First-principles data

formula	symmetry	case	theory	result
Ni<sub>4</sub>Zn<sub>3</sub>Al	I4/mmm, #139	under 5 GPa	r²SCAN	lowest ω<sub>opt</sub>(Γ) (< 0 if imaginary) 172.4 cm^-1
D019 Ti<sub>3</sub>Sn	P6<sub>3</sub>/mmc, #194	-	HSE	lowest ω<sub>opt</sub>(Γ) (< 0 if imaginary) 89.85 cm^-1
Cs<sub>2</sub>MoOF<sub>5</sub>	I4mm, #107	-	HSE	lowest ω<sub>opt</sub>(Γ) (< 0 if imaginary) 23.54 cm^-1
ordered Mg<sub>0.25</sub>Zn<sub>0.75</sub>S<sub>0.25</sub>Te<sub>0.75</sub>	Amm2, #38	-	optPBE-vdW	lowest ω<sub>opt</sub>(Γ) (< 0 if imaginary) 37.51 cm^-1
HfSnO4	Cmmm	-	PET-MAD-S 1.6+D3(BJ) (machine-learned potential)	lowest ω<sub>opt</sub>(Γ) (< 0 if imaginary) 115.4 cm^-1; Tr(κ<sub>L</sub>)/3 at room temperature 32.93 W/mK; lattice thermal conductivity (κ<sub>xx</sub> + κ<sub>yy</sub> + κ<sub>zz</sub>)/3 at room temperature with one isotope per element 33.58 W/mK
BeZn<sub>3</sub>Te<sub>4</sub>	R3m, #160	under +4.5% shear between [1-100] and [0001]	GGA-PBEsol	lowest ω<sub>opt</sub>(Γ) (< 0 if imaginary) 34.46 cm^-1; relative permittivity ε<sub>r</sub> (electronic contribution, averaged over directions) 8.636; n<sub>avg</sub> (long-wavelength limit, mean over directions) 2.939
ordered Mg<sub>0.5</sub>Zn<sub>0.5</sub>Hf<sub>0.25</sub>Zr<sub>1.75</sub>	I4mm, #107	+1% [001] uniaxial strain	GGA-PBEsol	lowest ω<sub>opt</sub>(Γ) (< 0 if imaginary) 70.80 cm^-1
In5GaP5Bi	Pmm2	-	r²SCAN	lowest ω<sub>opt</sub>(Γ) (< 0 if imaginary) 20.70 cm^-1; Tr(κ<sub>L</sub>)/3 at room temperature 5.909 W/mK; lattice thermal conductivity (κ<sub>xx</sub> + κ<sub>yy</sub> + κ<sub>zz</sub>)/3 at room temperature with one isotope per element 5.942 W/mK